DFT results

BaSrPbHfO6 (F-43m) was studied in r²SCAN, where its computed band-gap energy equals 3.13 eV.